uncovered (111) face of CoSi₂ with a terminal silicon–cobalt–silicon trilayer, surface Co atom (bonded to 7 Si, and to Cl of the adsorbate; 0.5 Å below the adsorbate-free surface's top heavy atom) beside reacted BCl3 (split into BCl2 (on Co and Si) and Cl (on Co and Si)), θ = 0.91 nm⁻²
functional: r2SCAN+rVV10
remark: other products may be lower
min. Co-Si bond distance: 2.31 Å
largest bond length d(Co–Si): 2.37 Å
bond length between surface Co and adsorbate Cl: 2.37 Å